r2SCAN predicts that Al(NO3)3 (space group P-3c1) has a theoretical density of 1.94 g cm⁻³ and an atomization energy per atom of 4.10 eV per atom.